Calculated properties

- Fe atom dissolved interstitially in amorphous Si₃N₄, averaged over the lowest-energy site in each cell: DD-PBE0 on r2SCAN geometries (remark: not checked against measurements; a learned potential made the glass; the guest binds to a flaw of the glass in some cells; charge or spin leaves the guest in some cells) (+2/+3) thermodynamic transition level above the valence band edge 0.29 eV
- 4H-SiC, titanium–hydrogen complex (Ti_Si–Hᵢ), quasi-cubic Si site, spin moment 0 μB in charge state +1 and 1 μB in charge state 0: DFT-r2SCAN (remark: one charge is never the lowest (negative U); this method missed its lab check) (0/+1) thermodynamic transition level above the valence band edge 1.84 eV, (0/+1) thermodynamic transition level below the conduction band edge 0.76 eV
- rock-salt PbSe in Fm-3m, Er on Pb's site: r2SCAN+rVV10 with HSE06 band edges + a hydrogenic model with r2SCAN's band mass (remark: spin-orbit coupling matters here, and is left out; this method missed its lab check; 4f levels left out) (0/+1) thermodynamic transition level above the valence band edge 0.72 eV, (0/+1) thermodynamic transition level below the conduction band edge 0.00 eV
- ordered Hf₀.₅Zr₀.₅O₂ in Pc, #7, carbon at the oxygen position, initially on an O site coordinated by 2 Hf + 2 Zr (mean bond 2.19 Å), after trapping an electron on an O site with 2 Hf + 2 Zr (mean bond 2.19 Å), magnetic moment 0 μB for q = +4 and 1 μB for q = +3, q = +3 in its metastable geometry: DFT-HSE06 (remark: it has rearranged away from the named sites) (+3/+4) thermodynamic transition level above the valence band edge 4.27 eV, (+3/+4) thermodynamic transition level below the conduction band edge 1.35 eV
- Y_Mo–V_Te complex in free-standing monolayer 2H-MoTe₂: dielectric-dependent range-separated hybrid r2SCAN (remark: such values missed their lab check) (−2/−1) thermodynamic transition level above the valence band edge 1.64 eV, (−2/−1) thermodynamic transition level below the conduction band edge 0.27 eV, ε(-1/-2) vs. vacuum -3.76 eV
- O interstitial in amorphous Ga-Zn-O (Ga:Zn = 2:1), peroxide site (stable at charge 0), O(1) coordinated by Ga 1.96 Å, Zn 2.02 Å, O(2) by Zn 1.98 Å, Ga 1.98 Å: DFT-r2SCAN (remark: a learned potential made the glass; not checked against measurements, and a related check on crystals missed; one site in one model; includes a lasting rearrangement of the glass) (−2/0) thermodynamic transition level above the valence band edge 0.45 eV
- alpha-Al2O3 in R-3c, Pt on Al's site, in its lowest form at each charge: DFT-HSE06 (remark: not checked against measurements) (−1/0) thermodynamic transition level above the valence band edge 4.79 eV, pressure coefficient of ε(0/-1) − EV 22 meV/GPa, shift per unit pressure of the (0/-1) trap depth measured from the conduction band edge, EC − ET 30 meV/GPa
- As₂Se₃ in C2/m, #12, potassium at the arsenic position, Wyckoff letter i, multiplicity 4, bonded to 3 Se, mean bond length 2.47 Å: DD-RSH-CAM (remark: this method missed its lab check) (−2/0) thermodynamic transition level above the valence band edge 0.23 eV, (−2/0) thermodynamic transition level below the conduction band edge 0.70 eV
- zinc-blende GaAs in F-43m, Se on As's site next to interstitial H, net spin 0 μB at charge +2 and 1 μB at charge +1, in a metastable form at charge +1: DD-r2SCAN (remark: one charge is never the lowest (negative U); the pair isn't bound at some charges) (+1/+2) thermodynamic transition level above the valence band edge 0.91 eV, (+1/+2) thermodynamic transition level below the conduction band edge 0.44 eV
- free-standing 2H-WS₂ monolayer with Te replacing one S atom and a neighbouring S atom missing from the same plane: r2SCAN+rVV10 (remark: such values missed their lab check) (−1/0) thermodynamic transition level above the valence band edge 1.77 eV, (−1/0) thermodynamic transition level below the conduction band edge 0.20 eV, ε(0/-1) vs. vacuum -4.18 eV
- MgO, copper at the magnesium position, spin state with total moment 2 μB for defect charge +1 and 1 μB for defect charge 0: DFT-r2SCAN (remark: this method missed its lab check) (0/+1) thermodynamic transition level above the valence band edge 1.18 eV, (0/+1) thermodynamic transition level below the conduction band edge 4.52 eV
- diamond cubic Si in Fd-3m, Ge on Si's site next to Se on Si's site, net spin 1 μB at charge +1 and 0 μB at charge 0: DFT-r2SCAN (remark: this method missed its lab check) (0/+1) thermodynamic transition level above the valence band edge 0.59 eV, (0/+1) thermodynamic transition level below the conduction band edge 0.18 eV
- 1T-HfS₂, gold at the hafnium position: G₀W₀@r2SCAN + r2SCAN+rVV10 relaxation energies (remark: spin-orbit coupling matters here, and is left out; less sure for a partly filled d or f shell; a charge may not be stable; not converged with the cell's size; not checked against measurements) (0/+1) thermodynamic transition level above the valence band edge 0.63 eV
- amorphous SiO₂ (densified) containing one interstitial In atom, averaged over the lowest-energy site in each cell: DD-PBE0 on r2SCAN geometries (remark: not checked against measurements; the glass is a bond-switching model) (+1/+3) thermodynamic transition level above the valence band edge 3.15 eV, (0/+1) thermodynamic transition level above the valence band edge 7.70 eV
- ordered Ga₀.₇₅Al₀.₂₅P in P4̄3m, #215, lead at the gallium position, alloy with ordered site occupancies: r2SCAN with HSE06 band edges (remark: spin-orbit coupling matters here, and is left out; this method missed its lab check) (0/+1) thermodynamic transition level above the valence band edge 1.59 eV, (0/+1) thermodynamic transition level below the conduction band edge 0.70 eV, (−1/0) thermodynamic transition level above the valence band edge 2.01 eV, (−1/0) thermodynamic transition level below the conduction band edge 0.27 eV
- an extra Ni atom in amorphous InGaZnO4, mean over cells' lowest sites: r2SCAN+rVV10 on r2SCAN geometries (remark: not checked against measurements; a learned potential made the glass) (+2/+3) thermodynamic transition level above the valence band edge 0.33 eV
- cubic Y₂O₃ in Ia3̄, #206, interstitial hydrogen, spin magnetic moments of 1 and 0 μB in charge states 0 and -1, respectively, metastable in charge state 0: DFT-r2SCAN (remark: one charge is never the lowest (negative U); this method missed its lab check) (−1/0) thermodynamic transition level above the valence band edge 1.19 eV, (−1/0) thermodynamic transition level below the conduction band edge 3.49 eV
- AlN, palladium at the aluminum position, spin state with total moment 3 μB for defect charge 0 and 2 μB for defect charge -1: DFT-r2SCAN (remark: this method missed its lab check) (−1/0) thermodynamic transition level above the valence band edge 2.12 eV, (−1/0) thermodynamic transition level below the conduction band edge 2.79 eV
- interstitial Sn atom in amorphous hydrogenated silicon carbonitride, a-SiCN:H, containing 21 at.% H, averaged over the lowest-energy site in each cell: r2SCAN+rVV10 on r2SCAN geometries (remark: not checked against measurements; the glass is a bond-switching model; the guest binds to a flaw of the glass in some cells) (0/+2) thermodynamic transition level above the valence band edge 1.05 eV
- HfSiO₄ in I4₁/amd, #141, titanium at the hafnium position, spin state with total moment 0 μB for defect charge 0 and 1 μB for defect charge -1: DFT-r2SCAN (remark: this method missed its lab check) (−1/0) thermodynamic transition level above the valence band edge 3.40 eV, (−1/0) thermodynamic transition level below the conduction band edge 2.60 eV
- tetragonal PbTiO3 in P4mm, Au on Ti's site: DD-RSH-CAM (remark: spin-orbit coupling matters here, and is left out; less sure for a partly filled d or f shell) (−1/0) thermodynamic transition level above the valence band edge 0.53 eV, (−1/0) thermodynamic transition level below the conduction band edge 3.33 eV, (−3/−1) thermodynamic transition level above the valence band edge 1.25 eV, (−3/−1) thermodynamic transition level below the conduction band edge 2.61 eV
- TiZrPb₂O₆ in R3m, #160, rhodium at the lead position, 3a site, CN = 9 (O), d_avg = 2.77 Å: DD-RSH-CAM (remark: less sure for a partly filled d or f shell) (−1/0) thermodynamic transition level above the valence band edge 2.36 eV, (−1/0) thermodynamic transition level below the conduction band edge 2.05 eV
- InAl3P4 in P-43m, interstitial Ti, an ordered alloy: DD-RSH-CAM (remark: a lower state may be missing; less sure for a partly filled d or f shell; this method missed its lab check) (+2/+3) thermodynamic transition level above the valence band edge 0.38 eV, (+2/+3) thermodynamic transition level below the conduction band edge 2.17 eV, (+1/+2) thermodynamic transition level above the valence band edge 1.20 eV, (+1/+2) thermodynamic transition level below the conduction band edge 1.35 eV
- GaAl3P4 in P-43m, interstitial Ar, an ordered alloy: r2SCAN with HSE06 band edges (remark: the carriers may be the host's own; a lower state may be missing) (0/+2) thermodynamic transition level above the valence band edge 0.77 eV, (0/+2) thermodynamic transition level below the conduction band edge 1.54 eV
- Zn4SeS3 in P-43m, Br on Se's site, an ordered alloy: DD-RSH-CAM + a hydrogenic model with r2SCAN's band mass (remark: this method missed its lab check) (0/+1) thermodynamic transition level above the valence band edge 3.67 eV, (0/+1) thermodynamic transition level below the conduction band edge 0.03 eV
- monoclinic HfO2 in P21/c, W on Hf's site next to a vacancy of Hf, net spin 0 μB at charge -2 and 1 μB at charge -3: DD-r2SCAN (−3/−2) thermodynamic transition level above the valence band edge 4.29 eV, (−3/−2) thermodynamic transition level below the conduction band edge 2.29 eV
- GaP, niobium at the gallium position: G₀W₀@r2SCAN + r2SCAN relaxation energies (remark: less sure for a partly filled d or f shell; a charge may not be stable; not converged with the cell's size; not checked against measurements) (+1/+2) thermodynamic transition level above the valence band edge 0.25 eV
- single Fe atom adsorbed on a suspended h-BN monolayer: r2SCAN+rVV10 (remark: such values missed their lab check) (0/+1) thermodynamic transition level above the valence band edge 0.99 eV, ε(+1/0) vs. vacuum -5.05 eV, (−1/0) thermodynamic transition level above the valence band edge 4.45 eV, ε(0/-1) vs. vacuum -1.60 eV
- CdTe, interstitial titanium: DFT-HSE06 (remark: a lower state may be missing; spin-orbit coupling matters here, and is left out; less sure for a partly filled d or f shell; a charge may not be stable; this method missed its lab check) (+2/+3) thermodynamic transition level above the valence band edge 0.24 eV, (+2/+3) thermodynamic transition level below the conduction band edge 1.34 eV
- MgAl2O4 spinel in Fd-3m, Sb on Al's site: DFT-HSE06 (remark: a charge may not be stable; the host's gap may be too narrow) (−3/−2) thermodynamic transition level above the valence band edge 6.76 eV, (−3/−2) thermodynamic transition level below the conduction band edge 0.42 eV, (−4/−3) thermodynamic transition level above the valence band edge 6.87 eV, (−4/−3) thermodynamic transition level below the conduction band edge 0.31 eV
- antimonselite (Sb₂Se₃), interstitial titanium: r2SCAN+rVV10 with HSE06 band edges (remark: a lower state may be missing; less sure for a partly filled d or f shell; a charge may not be stable) (+3/+4) thermodynamic transition level above the valence band edge 0.81 eV, (+3/+4) thermodynamic transition level below the conduction band edge 0.60 eV, (+2/+3) thermodynamic transition level above the valence band edge 1.00 eV, (+2/+3) thermodynamic transition level below the conduction band edge 0.41 eV, (−2/−1) thermodynamic transition level above the valence band edge 1.35 eV, (−2/−1) thermodynamic transition level below the conduction band edge 0.06 eV
- rhombohedral LaAlO3 in R-3c, In on La's site: DFT-HSE06 (remark: r2SCAN misplaces the host's 4f levels; the host's gap may be too narrow) (−2/0) thermodynamic transition level above the valence band edge 3.56 eV, (−2/0) thermodynamic transition level below the conduction band edge 1.92 eV